| compound | space group | system | functional | remark | result |
|---|---|---|---|---|---|
| Ti<sub>2</sub>N | No. 136 | B interstitial defect, alternative low-energy site, B kicks out a host N atom and occupies its site, coordinated by 6 Ti and 1 N, 0.18 Å from the nearest ideal N position, with host N displaced off-lattice | r2SCAN | - | minimum B-Ti distance 2.09 Å; minimum B-N distance 2.60 Å |
| Ta substituting for Cu at the (112)[1-10] symmetric tilt grain boundary in θ-CuAl<sub>2</sub> | - | 1.21 solutes per nm² of boundary | r2SCAN | may include another fault beside the boundary; a lower structure may exist | minimum Ta-Cu distance 2.63 Å; minimum Ta-Al distance 2.63 Å; change in grain boundary normal expansion with respect to the clean boundary 0.09 Å |
| Ru(0001) surface with a 1/4 ML p(2×2) oxygen adlayer in hcp hollow sites | - | C atom (bonded to 3 H and C) of intact adsorbed HNEtMe, at a coverage of 0.99/nm² | r²SCAN ΔSCF on r²SCAN+rVV10 geometries | its lab check passed, but had no case like this; the hole is probably overscreened in this small cell | C 1s binding energy (referenced to the Fermi level, calibrated to one measured line) 285.23 eV |
| reaction Cu(hfac)(vtms)(g) + [Al(N(CH3)2)3]2(g) → CuAl(s) + Al(N(CH3)2)2(hfac)(g) + vtms(g) + 2 HN(CH3)2(g) + 2 CH3NCH2(g) | - | hfac: hexafluoroacetylacetonate, vtms: vinyltrimethylsilane, SiC5H12 | ωB97M(2) with measured sublimation enthalpies and rev-vdW-DF2's formation energy of the solid | the same calculation in ωB97M-V missed its lab check | reaction enthalpy at 298 K 3.55 eV |